First-principles data

Compound, Symmetry, System, Method, Remark, Result
monoclinic zirconium dioxide, No. 14, "Nb(Zr), charge 0, spin 1/2, about C1 symmetry, nucleus: Zr with 7 O at 2.05 to 2.28 Å, 3.43 Å from the atom with the most spin", PBEsol on HSE06 geometries, not checked against measurements, ⁹¹Zr quadrupole coupling constant C_Q -22.3 MHz
HZO, No. 7, "(Si(Hf)–Oᵢ) defect complex, polar orthorhombic phase, Hf and Zr in alternate (001) planes, charge -1, spin 1/2, about C1 symmetry, nucleus: Zr with 8 O at 2.13 to 2.45 Å, 2.29 Å from the atom with the most spin", r²SCAN on HSE06 geometries, this charge is never the stable one, ⁹¹Zr quadrupole coupling constant C_Q -34.0 MHz; net unpaired spin inside the atomic Voronoi polyhedron -0.011 electrons